Simulation summary

the reaction C2H5* → CH3* + CH2* on Ru(10-15)
functional: rev-vdW-DF2
carbon–carbon distance in the transition structure (bond being broken): 2.04 Å
imaginary frequency of the transition state (magnitude, rigid slab): 530 1/cm
net Bader charge on the adsorbate in the activated complex: -0.35 e
ZPE difference between transition state and initial state: -0.09 eV

the reaction CCHCHCCHC* → CCHCHC* + CHC* on Rh(111) precovered with 4.0 N per nm², 1.01 nm² cell
functional: rev-vdW-DF2
carbon–carbon distance in the transition structure (bond being broken): 2.10 Å
imaginary frequency of the transition state (magnitude, rigid slab): 347 1/cm
net Bader charge on the adsorbate in the activated complex: -0.73 e
ZPE difference between transition state and initial state: -0.10 eV